Simulation summary

Q: What does HSE06 on r²SCAN geometries give for an O atom (bonded to 1 In, 1 Ga and 2 Zn; 2.61 Å from the defect) at an O vacancy holding one H (charge -1; as H on metal; the missing O was bonded to 2 In and 1 Ga; nearest metals In at 1.9 Å, Ga at 1.9 Å, In at 2.1 Å, Zn at 3.9 Å and Zn at 3.9 Å) in low-density amorphous InGaZnO4 (5.53 g/cm³) (remark: such values missed their lab check; a learned potential made the glass; metals trap two of the electrons, and in HSE06 such forms are almost never as stable as charge +1)?
A: The ¹⁷O quadrupole coupling constant (C_Q) is 2.34 MHz.

Task: estimate the B2GP-PLYP-D3(BJ)//ωB97X-D3(BJ) result for the gas-phase dissociation NbO(OMe)3 → Nb(OMe)3 + O (remark: not checked against measurements).
Answer: bond cleavage energy at 0 K 7.83 eV